Simulation summary

- non-crystalline Ge–As–Se–S (19 at.% Ge, 20 at.% As, 40.9 at.% Se and 20.1 at.% S): HSE06 (remark: a learned potential made the glass) theoretical gap without tail states 2.38 eV